Calculated properties

DFT (PBE) run on Zn2CdMgO4 [Pmm2], -1% biaxial strain parallel to (100) finished: volume = 13.3 Å³ per atom
DFT (PBE) run on Mn4MgO8 [F-43m] finished: formation energy = -1.79 eV per atom
vdW-DF-cx run on GaAl2N2Sb [P21] finished: electron effective mass = 0.28 electron masses
PET-OMat-S (machine-learned potential) run on Sn2Cu3Ni3 [Amm2], -4.5% equibiaxial strain in (001), other strain components zero finished: energy relative to the unstrained cell = 60.32 meV/atom, mean in-plane stress, positive in tension = -17.91 GPa
DFT (PBEsol) run on Sc2AlP3 [P-6m2], at 7.5 GPa finished: volume = 16.7 Å³ per atom
PBE0@PBE run on CdBrI, sheet, -0.8% biaxial strain in its plane (remark: doubtful: the k-points may have missed a band edge, or a crossing of bands) finished: electron affinity = 3.05 eV
DFT (PBEsol) run on W2TaN3 [P-3m1] finished: density = 16.08 g/cm³, mean distance to the nearest neighbour = 2.179 Å, lattice constant a = 2.834 Å, lattice constant c = 8.773 Å, mean distance from the W site to its 6 nearest neighbours = 2.183 Å
DFT-LDA run on NiPdGeSi [Pm], at 9 gigapascals finished: density of states within about 0.4 eV of the Fermi level = 0.272 states/eV per atom
HSE03 run on SnZrS2Se2, freestanding sheet, ε = +2% along the shortest lattice translation, zero transverse strain (remark: doubtful) finished: electron affinity = 6.20 eV
DFT (PBE) run on Li2Na3Cl5 [C2/m] finished: volume = 20.7 Å³ per atom
DFT-LDA run on HfSiC2 [P6_3mc] finished: electron effective mass = 0.47 electron masses
HSE06 hybrid DFT run on CrN [I4/mmm] finished: magnetic moment = 0.00 μB per atom
RPBE run on SnZrSe4 [I-4] finished: electron effective mass = 0.69 electron masses
WC run on AcI3 [P6_3/m] finished: electron effective mass = 0.74 electron masses
DFT (PBEsol) run on tetragonal BaNi2As2 [I4/mmm], +2.4% uniaxial strain along [110] finished: mean transverse strain = -0.993 %
SevenNet-l3i5 (machine-learned potential) run on BiLiO3 [R-3] finished: elastic constant C44 = 4.79 GPa, Poisson's ratio (Hill average) = 0.379
optB88-vdW run on NbKCl6 [F-43m] finished: computed band gap = 1.89 eV
DFT (PBEsol) run on Ti2BiLiO6 [R3], +2% equibiaxial strain in (0001), other strain components zero finished: hole mass (harmonic mean over directions) = 2.326 m_e, energy relative to the unstrained cell = 8.125 meV/atom, mean in-plane stress, positive in tension = 5.516 GPa
r2SCAN meta-GGA run on ZrTiWSi6 [P2], +1.5% biaxial strain in the (001) plane, other dimensions held finished: mean distance to the nearest neighbour = 2.583 Å, shortest distance from W to its first shell of neighbours = 2.597 Å, longest distance from W to its first shell of neighbours = 2.823 Å
DFT (PBEsol) run on ZnMnO2 [P3m1], non-spin-polarized (remark: doubtful) finished: energy relative to the ferromagnetic start = 1364 meV per Mn atom
rev-vdW-DF2 run on ZrTa2HfSi4 [Pmm2] finished: volume = 17.0 Å³ per atom
HSE06@PBE run on Y3Si6N11 [P4bm] finished: computed band gap = 4.46 eV
r2SCAN+rVV10 run on Hg3Tl [Pm-3m] finished: density of states within about 0.2 eV of the Fermi level = 0.283 states/eV per atom
DFT (PBEsol) run on Mn2ScSb2 [P-3m1], -2.4% biaxial strain parallel to (0001) finished: strain normal to the (0001) plane = 3.629 %
optB88-vdW run on InScSi2O7 [C2] finished: computed band gap = 3.66 eV
DFT (PBE) run on LaLuAl2O6 [I-42m] finished: volume = 10.5 Å³ per atom
DFT (PBEsol) run on Ga3PSb2 [Imm2], -3.6% equibiaxial strain in (010), other strain components zero finished: energy relative to the unstrained cell = 33.96 meV/atom, mean in-plane stress, positive in tension = -6.262 GPa
DFT (PBE) run on Sc6InN7 [Immm] finished: lattice constant a = 3.220 Å, lattice constant b = 4.547 Å, lattice constant c = 22.48 Å, density = 4.870 g/cm³, mean distance to the nearest neighbour = 2.247 Å
MACE-MPA-0 (machine-learned potential) run on TiSnPb2O6 [I4mm] (remark: without LO-TO splitting) finished: highest zone-center phonon = 777 cm⁻¹
DFT (PBEsol) run on GaAlSb2 [P-4m2] finished: volume = 28.8 Å³ per atom
HSE06@PBE run on In2SeS [P-6m2], +0.8% biaxial strain parallel to (0001) finished: computed band gap = 1.05 eV
rev-vdW-DF2 run on Bi2O3 [Fd-3m] finished: shear modulus (Hill average) = 18.55 GPa, Young's modulus (Hill average) = 48.07 GPa, elastic constant C11 = 57.85 GPa, elastic constant C12 = 29.79 GPa, elastic constant C44 = 22.37 GPa; vs measured: Bi2O3 (β (tetragonal)): Young's modulus 90 GPa (490 nm film on fused quartz, (021) oriented, nanoindentation)